Simulation summary

r²SCAN run on an O vacancy near the interface of amorphous La2O3 on amorphous SiO2, 1.6 Å into the amorphous SiO2 from interface 1, at a site bonded to 2 Si (remark: one site in one model; the defect moves or rebonds away from this site; not converged with the cell's size; the same calculation in HSE06 missed its lab check) finished: (+2/0) charge transition level above the a-La2O3 VBM = 1.88 eV